Calculated properties

At the r2SCAN meta-GGA level, the (001) surface of ZrAg4 (Immm) (7.3 Å thick film) shows a surface formation energy of 0.94 J/m².
At the SevenNet-l3i5 (machine-learned potential) level, the (110) surface of ZrCo2Al (Fm-3m) (6.4 Å thick film) shows a surface formation energy of 1.68 J/m².
According to DFT (PBEsol), the (100) surface of In2Te (C2/m) (12.9 Å film) has a surface formation energy of 0.36 J/m².
According to PET-OMat-S (machine-learned potential), the (100) surface of CaMnRhP2 (I-4m2) (7.9 Å thick film) has a surface formation energy of 1.34 J/m².